AgAlGeSe₄ (I4̄, tetragonal) was studied in r²SCAN+rVV10, where its net magnetic moment equals 0.00 μB per atom.

Within r²SCAN, Y₂SiTe (R3̄m, rhombohedral) is found to have a volume of 27.6 Å³ per atom.

Within r²SCAN, TiP (titanium(III) phosphide) (P6₃/mmc, hexagonal) is found to have a formation energy of -1.31 eV per atom. Experiment gives it a formation enthalpy of -282.8 kJ/mol (298 K).

Within r²SCAN, CuTa₂O₆ (copper(II) tantalate) (P4₂/mnm, tetragonal) is found to have a formation energy of -2.53 eV per atom.